anti-Ruddlesden–Popper Bi$_2$Ca$_4$O, Tm-on-Ca substitution, Wyckoff position 4c at (0, 0.5, 0), growth conditions giving the defect its lowest formation energy by r²SCAN+rVV10 with HSE06 band edges (remark: further charges may be stable) -> ΔH$_f$ (E$_F$ = E$_{VBM}$ + E$_g$/2) 0.04 eV
Bi$_4$O$_{11}$Ta$_2$ [P-1], Pb-on-Bi substitution, 2i site, fractional coordinates 0.07, 0.05, 0.32, growth regime where this defect forms most readily by r²SCAN with HSE06 band edges -> ΔH$_f$ (E$_F$ = E$_{VBM}$ + E$_g$/2) -0.15 eV
BaIn2O4 [P21/c], In on Ba's site, site 4e at 0.25 0.74 0.31, in the growth that favours it most by r²SCAN with HSE06 band edges (remark: further charges may be stable) -> ΔH$_f$ (E$_F$ = E$_{VBM}$ + E$_g$/2) -0.44 eV
O$_6$WY$_2$ [P2$_1$2$_1$2$_1$], Nb-on-W substitution, under the most favorable growth conditions for the defect by r²SCAN with HSE06 band edges -> ΔH$_f$ (E$_F$ = E$_{VBM}$ + E$_g$/2) 0.65 eV
ordered PbZr$_{0.8}$Ti$_{0.2}$O$_3$ [Cm], Nb-on-Zr substitution, lattice site 2a (0.45 0 0.32), growth environment most favourable for its incorporation by r²SCAN with HSE06 band edges (remark: further charges may be stable) -> ΔH$_f$ (E$_F$ = E$_{VBM}$ + E$_g$/2) -0.56 eV
C [Fd-3m], Zn on C's site, in the growth that favours it most by r²SCAN with HSE06 band edges -> ΔH$_f$ (E$_F$ = E$_{VBM}$ + E$_g$/2) 9.39 eV
Sr3GeO5 [P4/ncc], As on Ge's site, in the growth that favours it most by r²SCAN with HSE06 band edges -> ΔH$_f$ (E$_F$ = E$_{VBM}$ + E$_g$/2) 0.14 eV
ordered GaAs$_{0.875}$P$_{0.125}$ [F-43m], Mn-on-Ga substitution, Wyckoff position 16e (0.13, 0.13, 0.13), at the chemical potential limit most favorable to the defect by r²SCAN with HSE06 band edges (remark: further charges may be stable) -> ΔH$_f$ (E$_F$ = E$_{VBM}$ + E$_g$/2) 0.70 eV
In$_2$O$_7$Ti$_2$ [C2/m], Al-on-Ti substitution, under the most favorable growth conditions for the defect by r²SCAN with HSE06 band edges -> ΔH$_f$ (E$_F$ = E$_{VBM}$ + E$_g$/2) 0.72 eV
F$_5$HfRb [Cmce], F self-interstitial, under the most favorable growth conditions for the defect by r²SCAN with HSE06 band edges -> ΔH$_f$ (E$_F$ = E$_{VBM}$ + E$_g$/2) -0.08 eV
LiO$_5$TeV [P2$_1$2$_1$2$_1$], vanadium on the Te site, under the most favorable growth conditions for the defect by r²SCAN with HSE06 band edges -> ΔH$_f$ (E$_F$ = E$_{VBM}$ + E$_g$/2) 0.79 eV
BaN$_2$Zr [P4/nmm], Ba self-interstitial, under the most favorable growth conditions for the defect by r²SCAN with HSE06 band edges (remark: further charges may be stable) -> ΔH$_f$ (E$_F$ = E$_{VBM}$ + E$_g$/2) 1.58 eV